First-principles data

Compound & Case & Functional & Remark & Isotropic part of the ¹¹⁵In hyperfine tensor [MHz] & Smallest-magnitude principal value of the ¹¹⁵In hyperfine tensor [MHz] & Intermediate-magnitude principal value of the ¹¹⁵In hyperfine tensor [MHz] & Principal hyperfine parameter Aii of ¹¹⁵In (largest in magnitude) [MHz] \\
\hline
low-density amorphous InGaZnO4 (5.24 g/cm³) & In atom (neighbours O at 2.01, 2.06, 2.13 and 2.13 Å; nearest metal In at 3.17 Å; 2.3 Å from the defect) at an O vacancy (charge +1; the missing O was bonded to 2 In and 1 Zn; nearest metals Zn at 1.9 Å, In at 2.3 Å, In at 2.5 Å, Ga at 3.1 Å and Ga at 3.8 Å) & r2SCAN meta-GGA & not checked against measurements; a learned potential made the glass; this method's Ga and In couplings were 30 to 70% too small in two measured radicals; the isotropic part lacks core polarization; this form is never the stable one in HSE06 & 367 & 357 & 359 & 385 \\